First-principles data

Within rev-vdW-DF2, the dissociation of adsorbed SiCl₂OCH₃ to adsorbed CH₃O and SiCl₂ on Si-terminated HfSi(210) (lattice constants b < c < a) is found to have a r(O···Si) of the scissile bond in the transition structure of 2.66 Å, a transition-state imaginary-mode wavenumber with immobile slab atoms, sign dropped of 137 1/cm, a total net Bader charge of the adsorbed species in the TS geometry of -0.95 e and a zero-point energy correction to the forward activation energy of -0.04 eV.